{"compound": "ilmenite-type CaSnO3", "system": "Fe on the Sn site, 1 in 8", "method": "HSE", "substitutional energy [eV]": 2.41}
{"compound": "Ti2Ga", "space_group": "I4/mmm", "system": "Si on the Ga site, 1 in 9", "method": "GGA-PBEsol", "substitutional energy [eV]": -0.48}